{"compound": "triclinic Al3CrO6", "space_group": "P-1, triclinic", "method": "r²SCAN+U", "maximum atomic magnetic moment μ_max [μ_B]": 2.40, "spontaneous magnetization [T]": 0.00, "E(lowest non-FM order) − E(FM) [meV per magnetic atom]": -55}